Simulation summary

* monoclinic hafnia, oxygen-site carbon adjacent to lithium in an interstitial position, charge +1, on the O site with 4 Hf at 2.14 to 2.25 Å, atom: C with 1 O at 1.63 Å, 4 Hf at 2.13 to 2.33 Å and 1 Li at 2.26 Å, part of the defect: r²SCAN C Bader charge q (ground state) -1.17 e